Calculated properties

the transition state of the gas-phase silylation Sb(N(CH3)2)3 + SiH4 → Sb(N(CH3)2)2(SiH3) + HN(CH3)2 (singlet path) was studied in ωB97X-D3(BJ), where its Sb-N distance (breaking bond) equals 2.14 angstrom, its Mayer bond order of the breaking Sb–N bond equals 0.67, its H-Si distance (breaking bond) equals 1.96 angstrom, its Mayer bond order of the breaking H–Si bond equals 0.63, its r(Sb–Si) for the bond being formed equals 3.50 angstrom and its Mayer bond order of the forming Sb-Si bond equals 0.14.